DFT results

Al$_7$Ag$_5$Pr (Imm2, orthorhombic) by r2SCAN => formation enthalpy -0.21 eV per atom
MnGa4 (Pnnm) by r2SCAN => formation enthalpy -0.03 eV per atom
NbSiO$_4$ (I4$_1$/amd, tetragonal) by r2SCAN => formation enthalpy -2.81 eV per atom
CNS$_2$F$_5$ (P$\bar{1}$, triclinic) by r2SCAN+rVV10 => formation enthalpy -1.07 eV per atom
hafnium pentatelluride (HfTe$_5$) (Cmcm, orthorhombic) by vdW-DF3-opt2 => formation enthalpy -0.42 eV per atom
Cr$_2$Cu$_5$O$_{10}$ (P$\bar{1}$, triclinic) by r2SCAN => formation enthalpy -1.21 eV per atom
Cu$_2$C$_3$N$_6$H$_6$Br$_2$ (P2$_1$/m, monoclinic) by r2SCAN+rVV10 => formation enthalpy -0.26 eV per atom
NbCa$_3$O$_6$ (R$\bar{3}$, rhombohedral) by r2SCAN => formation enthalpy -2.98 eV per atom
RbCaF3 (Pm-3m) by r2SCAN => formation enthalpy -3.72 eV per atom
RbLiCl2 (Cmcm) by r2SCAN+rVV10 => formation enthalpy -2.21 eV per atom
PdNbTi$_2$ (Fm$\bar{3}$m, cubic) by r2SCAN => formation enthalpy -0.25 eV per atom
Al$_4$ZnAs$_4$Se (R3m, rhombohedral) by r2SCAN => formation enthalpy -0.67 eV per atom
delafossite CuInO2 (R-3m) by r2SCAN+rVV10 => formation enthalpy -1.36 eV per atom
YBaSb (I4/mmm, tetragonal), NM calculation by r2SCAN => formation enthalpy -1.00 eV per atom
orthorhombic TiY$_2$O$_5$ by HSE06 => formation enthalpy -3.60 eV per atom
NaTl-type InLi by r2SCAN+rVV10 => formation enthalpy -0.35 eV per atom
CaGeN (P4/nmm, tetragonal) by r2SCAN => formation enthalpy -0.78 eV per atom
Pb$_2$Rb$_2$O$_3$ (I2$_1$3, cubic) by HSEsol => formation enthalpy -1.24 eV per atom
La3PI3 (I4132) by r2SCAN+rVV10 => formation enthalpy -1.71 eV per atom
MoV$_3$O$_6$ (R3, rhombohedral) by r2SCAN => formation enthalpy -2.43 eV per atom
GaCu$_2$BS$_4$ (I$\bar{4}$, tetragonal) by r2SCAN+rVV10 => formation enthalpy -0.58 eV per atom
AlSrSiN$_3$ (Cc, monoclinic) by r2SCAN => formation enthalpy -1.47 eV per atom
Ga$_2$GeSe (I$\bar{4}$2d, tetragonal) by r2SCAN+rVV10 => formation enthalpy -0.34 eV per atom
Sc$_3$CO$_2$ (Immm, orthorhombic) by r2SCAN => formation enthalpy -2.56 eV per atom